Calculations on Mo incorporated on the Sn sublattice in rutile SnO₂ (space group P4₂/mnm, no. 136) (charge +1, spin 1/2, about D2h symmetry) with DD-PBE0 on HSE06 geometries yield a total spin population on the Mo atoms of 0.83 electrons, a total spin population on the O atoms of 0.12 electrons and a total spin population on the Sn atoms of 0.05 electrons.